r2SCAN shifted to the HSE06 gap gives La2ScInO6 (No. 14) a photon energy at which the direct absorption coefficient reaches 1 μm⁻¹ of 6.28 eV, a calculated offset of the absorption onset above the band gap of 0.35 eV, a photon energy at which the direct absorption coefficient reaches 10 μm⁻¹ of 6.43 eV, a direct contribution to the absorption coefficient at 589 nm of 0.00 per μm and a η_max of an ideal 0.5 μm thick solar cell (direct transitions only) of 0.0 %.
r2SCAN+rVV10 gives Fr2KGaCl6 (Fm-3m) a nearest-neighbour bond length d(Ga–Cl) of 2.37 Å, a nearest-neighbour bond length d(K–Cl) of 2.96 Å and a nearest-neighbour bond length d(Fr–Cl) of 3.78 Å.
r2SCAN predicts that Ti2NiGa3 (No. 25) has a g(E_F) of 0.42 per eV per atom.
r2SCAN+rVV10 gives NaGdIn2Br6 (No. 5) a volume per atom of 35.9 Å^3/atom.